1. Pd8GaSn2 [Immm], 119Sn Mössbauer spectrum: r2SCAN isomer shift against CaSnO3 or SnO2 (Sn) 1.55 mm/s, quadrupole splitting (Sn) 0.33 mm/s, field gradient Vzz (Sn) -3.99 ×10²¹ V/m², field gradient's asymmetry (Sn) 0.20
2. hexagonal Ba₅In₃Ga₂Sn [No. 187], 119Sn Mössbauer parameters: r2SCAN isomer shift against CaSnO3 or SnO2 (Sn) 1.97 mm/s, quadrupole splitting (Sn) 0.15 mm/s, field gradient Vzz (Sn) -1.83 ×10²¹ V/m², field gradient's asymmetry (Sn) 0.00
3. cubic BaCaHfSnO₆ [No. 216], 119Sn Mössbauer parameters: r2SCAN isomer shift against CaSnO3 or SnO2 (Sn) -0.02 mm/s, quadrupole splitting (Sn) 0.00 mm/s
4. orthorhombic LaCuSnSe₂S [No. 63], 119Sn Mössbauer parameters: r2SCAN isomer shift against CaSnO3 or SnO2 (Sn) 3.97 mm/s, quadrupole splitting (Sn) 0.36 mm/s, field gradient Vzz (Sn) -4.08 ×10²¹ V/m², field gradient's asymmetry (Sn) 0.64
5. tetragonal Ca₂In₉Sn [No. 123], 119Sn Mössbauer parameters: r2SCAN isomer shift against CaSnO3 or SnO2 (Sn) 2.94 mm/s, quadrupole splitting (Sn) -0.41 mm/s, field gradient Vzz (Sn) 4.94 ×10²¹ V/m², field gradient's asymmetry (Sn) 0.00
6. monoclinic SnV₂(PO₄)₃ [No. 5], 119Sn Mössbauer parameters: r2SCAN isomer shift against CaSnO3 or SnO2 (Sn) 3.90 mm/s, quadrupole splitting (Sn) 1.72 mm/s, field gradient Vzz (Sn) -20.8 ×10²¹ V/m², field gradient's asymmetry (Sn) 0.05
7. Sr2Au2Sn [Immm], 119Sn Mössbauer spectrum: r2SCAN isomer shift against CaSnO3 or SnO2 (Sn) 1.96 mm/s, quadrupole splitting (Sn) 1.10 mm/s, field gradient Vzz (Sn) -13.3 ×10²¹ V/m², field gradient's asymmetry (Sn) 0.16
8. monoclinic Tl₃MnSn₂Se₆ [No. 12], 119Sn Mössbauer parameters: r²SCAN+rVV10 isomer shift against CaSnO3 or SnO2 (Sn) 2.12 mm/s, quadrupole splitting (Sn) -0.10 mm/s, field gradient Vzz (Sn) 1.22 ×10²¹ V/m², field gradient's asymmetry (Sn) 0.15
9. monoclinic K₂MgSnBr₆ [No. 14], 119Sn Mössbauer parameters: r²SCAN+rVV10 isomer shift against CaSnO3 or SnO2 (Sn) 4.24 mm/s, quadrupole splitting (Sn) -0.11 mm/s, field gradient Vzz (Sn) 1.21 ×10²¹ V/m², field gradient's asymmetry (Sn) 0.64
10. Ca2SnO4 [Pccn], 119Sn Mössbauer spectrum: r2SCAN isomer shift against CaSnO3 or SnO2 (Sn) 0.10 mm/s, quadrupole splitting (Sn) 0.74 mm/s, field gradient Vzz (Sn) -8.53 ×10²¹ V/m², field gradient's asymmetry (Sn) 0.49
11. hexagonal Rh₂Zn₃Sn₂ [No. 194], 119Sn Mössbauer parameters: r2SCAN isomer shift against CaSnO3 or SnO2 (Sn) 1.73 mm/s, quadrupole splitting (Sn) 0.18 mm/s, field gradient Vzz (Sn) -2.16 ×10²¹ V/m², field gradient's asymmetry (Sn) 0.00
12. Cu2MnSnTe3S [Cm], 119Sn Mössbauer spectrum: r²SCAN+rVV10 isomer shift against CaSnO3 or SnO2 (Sn) 2.03 mm/s, quadrupole splitting (Sn) -0.39 mm/s, field gradient Vzz (Sn) 4.72 ×10²¹ V/m², field gradient's asymmetry (Sn) 0.23